First-principles data

r2SCAN+rVV10 on rev-vdW-DF2 geometries predicts that an ordered monolayer of the carboxylic acid C7H6O2 (R-COOH → RCOO* + ½ H2, R = phenyl) on bare CoSi2(111), ending in a Si-Co-Si trilayer (remark: not checked against measurements; a small difference, which magnifies errors) has a ΔE per added molecule (3.28 → 4.10 molecules/nm², ΔE < 0 favorable) of -3.2 eV.